First-principles data

## gamma-BiB3O6, boron interstitial (B_i)
r2SCAN with HSE06 band edges results
remark: further charges may be stable
zero phonon line (hole capture at charge +1): 3.01 eV
relaxation energy (hole capture at charge +1): 1.21 eV
mean phonon energy (hole capture at charge +1): 85 meV
emission peak if radiative (hole capture at charge +1): 1.80 eV
emission width at 300 K (hole capture at charge +1): 0.78 eV

## mullite-type Bi2Al4O9, Bi-on-Al antisite defect, crystallographic site 4e, x/a = 0, y/b = 0, z/c = 0.26
r2SCAN with HSE06 band edges results
remark: further charges may be stable
zero phonon line (electron capture at charge +2): 2.05 eV

## Hf3GeO8 (I-42m), vanadium substitutional on hafnium, 4d site at (0, 0.5, 0.25)
r2SCAN with HSE06 band edges results
zero phonon line (electron capture at charge 0): 3.19 eV
relaxation energy (electron capture at charge 0): 1.18 eV
mean phonon energy (electron capture at charge 0): 75 meV
lower bound on the Huang Rhys factor (electron capture at charge 0): 15.8
classical barrier to nonradiative capture (electron capture at charge 0): 0.86 eV
emission peak if radiative (electron capture at charge 0): 2.01 eV

## Al7BN8 (Cm), nitrogen-on-aluminum antisite defect (NAl), 4b (0.26, 0.25, 0.51)
DFT-HSE06 results
zero phonon line (electron capture at charge +1): 2.59 eV
relaxation energy (electron capture at charge +1): 0.96 eV
mean phonon energy (electron capture at charge +1): 79 meV
lower bound on the Huang Rhys factor (electron capture at charge +1): 12.2
classical barrier to nonradiative capture (electron capture at charge +1): 0.69 eV
emission peak if radiative (electron capture at charge +1): 1.63 eV

## beta-Si3N4 (P63/m), gadolinium substitutional on silicon (GdSi)
DFT-HSE06 results
zero phonon line (electron capture at charge 0): 4.87 eV
relaxation energy (electron capture at charge 0): 1.80 eV
emission peak if radiative (electron capture at charge 0): 3.07 eV
emission width at 300 K (electron capture at charge 0): 0.89 eV

## GeTa2O6 (Cc), tungsten substitutional on tantalum (WTa), 4a (0.33, 0.25, 0.03)
r2SCAN with HSE06 band edges results
zero phonon line (hole capture at charge 0): 2.25 eV
relaxation energy (hole capture at charge 0): 0.79 eV
mean phonon energy (hole capture at charge 0): 88 meV
lower bound on the Huang Rhys factor (hole capture at charge 0): 9.0
classical barrier to nonradiative capture (hole capture at charge 0): 0.67 eV
emission peak if radiative (hole capture at charge 0): 1.46 eV

## SrGa2Ge2O8 (P21/c), cobalt substitutional on gallium (CoGa), 4e site (0.43, 0.08, 0.73)
r2SCAN with HSE06 band edges results
remark: further charges may be stable
zero phonon line (electron capture at charge +1): 3.47 eV
relaxation energy (electron capture at charge +1): 0.89 eV
mean phonon energy (electron capture at charge +1): 79 meV
emission peak if radiative (electron capture at charge +1): 2.58 eV
emission width at 300 K (electron capture at charge +1): 0.66 eV

## Hf3O3N2 (Cm), niobium substitutional on hafnium (NbHf), 2a (0.05, 0, 0.68)
r2SCAN with HSE06 band edges results
zero phonon line (hole capture at charge 0): 3.17 eV
relaxation energy (hole capture at charge 0): 0.75 eV
mean phonon energy (hole capture at charge 0): 78 meV
lower bound on the Huang Rhys factor (hole capture at charge 0): 9.6
classical barrier to nonradiative capture (hole capture at charge 0): 1.97 eV
emission peak if radiative (hole capture at charge 0): 2.43 eV

## SrBiS2F (P4/nmm), sulfur-on-fluorine antisite defect (SF)
r2SCAN+rVV10 with HSE06 band edges results
remark: By its imaginary polar vibration the perfect crystal would distort at 0 K, and these numbers are for the undistorted form
zero phonon line (hole capture at charge -1): 1.00 eV
relaxation energy (hole capture at charge -1): 0.58 eV
mean phonon energy (hole capture at charge -1): 21 meV
lower bound on the Huang Rhys factor (hole capture at charge -1): 27.7
classical barrier to nonradiative capture (hole capture at charge -1): 0.08 eV
emission peak if radiative (hole capture at charge -1): 0.42 eV

## BaBi2B4O10 (P21/c), tin substitutional on bismuth (SnBi), 4e site (0.27, 0.65, 0.63)
r2SCAN with HSE06 band edges results
zero phonon line (electron capture at charge 0): 2.36 eV
relaxation energy (electron capture at charge 0): 1.32 eV
mean phonon energy (electron capture at charge 0): 67 meV
lower bound on the Huang Rhys factor (electron capture at charge 0): 19.6
classical barrier to nonradiative capture (electron capture at charge 0): 0.20 eV
emission peak if radiative (electron capture at charge 0): 1.04 eV

## NaLi3SiO4 (I41/a), oxygen vacancy (VO), 16f lattice site located at 0.1, 0.41, 0.45
r2SCAN with HSE06 band edges results
remark: further charges may be stable
zero phonon line (electron capture at charge +1): 3.29 eV
classical barrier to nonradiative capture (electron capture at charge +1): 0.54 eV
emission peak if radiative (electron capture at charge +1): 1.79 eV

## Er2Ge2O7 (P41212), interstitial O
r2SCAN with HSE06 band edges results
remark: further charges may be stable
zero phonon line (electron capture at charge 0): 3.01 eV